Compound	Space group	Functional	Longest Tb–neighbour distance in the first coordination sphere [angstrom]
TbCo2Ni3	Cmmm	PBEsol	3.110